Relaxed structures from a DFT study of the aqueous cleavage of the Si-Ge bond of SiH3-GeH3 (a cluster model of SiGe) by water (helped by NH3); 3 further explicit waters

They can include metastable forms and fragments. Learned potentials proposed many of the starting structures.

The reactants' complex (1 Ge, 17 H, 1 N, 4 O and 1 Si atoms, singlet), relaxed in B3LYP-D4 in a continuum of water:
24
pbc="F F F"
Si -1.267 1.757 0.242
Ge -0.974 1.646 -2.126
O 2.189 1.256 2.237
N -1.693 -2.082 -0.908
O 0.789 -2.002 0.175
O 2.315 0.216 -0.296
O 0.865 -1.18 2.863
H -1.094 0.422 0.862
H -0.281 2.694 0.842
H -2.634 2.251 0.554
H -1.955 0.633 -2.753
H -1.232 3.026 -2.767
H 0.459 1.212 -2.498
H 0.803 -1.529 1.946
H 2.236 0.981 1.288
H -0.135 -2.051 -0.247
H -1.783 -1.471 -1.723
H -1.989 -3.015 -1.204
H 1.581 2.011 2.248
H 1.223 -2.842 -0.04
H 1.914 0.723 -1.019
H 1.747 -0.59 -0.201
H -2.382 -1.758 -0.225
H 1.301 -0.308 2.748

The products' complex (1 Ge, 17 H, 1 N, 4 O and 1 Si atoms, singlet), relaxed in B3LYP-D4 in a continuum of water:
24
pbc="F F F"
Si -0.556 2.173 -1.386
Ge 2.059 1.047 1.772
O -1.551 -0.222 1.399
N 0.952 -1.366 -1.064
O -0.774 0.631 -0.965
O -2.581 -0.961 -2.103
O -0.258 -2.626 1.21
H -1.625 2.667 -2.31
H 0.743 2.397 -2.092
H -0.56 3.098 -0.211
H 0.778 1.698 2.32
H 1.948 -0.482 1.879
H 3.269 1.531 2.594
H -1.259 0.167 0.518
H -0.742 -1.776 1.373
H 0.649 -1.961 -0.264
H 1.926 -1.081 -0.929
H 2.25 1.447 0.3
H 0.876 -1.895 -1.938
H -1.116 0.329 2.068
H -1.924 -0.338 -1.678
H -3.148 -1.253 -1.375
H 0.339 -2.723 1.967
H 0.304 -0.502 -1.085

An intermediate (1 Ge, 17 H, 1 N, 4 O and 1 Si atoms, singlet), relaxed in B3LYP-D4 in a continuum of water:
24
pbc="F F F"
Si -3.109 -0.015 -0.832
Ge 0.984 0.722 -2.209
O 2.342 -1.572 0.349
N -0.332 1.12 1.993
O 2.348 1.043 1.208
O -1.533 -0.093 -0.304
O -0.265 -2.228 0.965
H -3.327 -0.93 -1.979
H -3.457 1.367 -1.245
H -3.951 -0.428 0.312
H 1.186 1.216 -3.713
H 1.962 1.815 -1.565
H 2.106 -0.422 -2.285
H 2.326 -1.365 -0.603
H 1.416 -1.851 0.553
H 0.691 1.13 1.739
H -0.655 2.075 2.181
H -0.475 0.548 2.832
H 2.345 1.509 0.353
H 2.407 0.088 0.949
H -0.871 0.714 1.199
H -0.804 0.176 -0.967
H -0.544 -3.073 0.582
H -0.79 -1.546 0.489

An intermediate (1 Ge, 17 H, 1 N, 4 O and 1 Si atoms, singlet), relaxed in B3LYP-D4 in a continuum of water:
24
pbc="F F F"
Si -0.275 1.597 0.81
Ge 1.757 2.522 2.199
O -1.636 0.87 -0.179
N 0.548 -2.488 0.282
O -2.118 -1.672 0.544
O 1.306 -1.39 -2.182
O -0.902 0.129 -2.651
H 0.6 0.467 0.405
H -0.265 2.877 0.049
H -1.039 1.55 2.088
H 3.109 2.84 1.443
H 2.327 1.617 3.365
H 1.58 3.879 2.991
H -0.721 0.932 -3.163
H -2.447 1.402 -0.18
H -2.691 -2.076 -0.124
H 1.095 -2.057 1.034
H 0.667 -3.505 0.323
H -1.196 0.451 -1.754
H -2.013 -0.72 0.261
H 1.38 -2.031 -2.905
H 0.882 -2.125 -0.647
H -0.467 -2.239 0.401
H 0.52 -0.827 -2.411
